CuAlP2Se6 (space group R3), bromine atom occupying a selenium lattice site (BrSe), 9b (0.01, 0.35, 0.15); r2SCAN+rVV10 with HSE06 band edges; (1+/0) charge transition level above the VBM 1.08 eV; (1+/0) charge transition level below the CBM 1.18 eV; (0/1-) charge transition level above the VBM 1.14 eV; (0/1-) charge transition level below the CBM 1.12 eV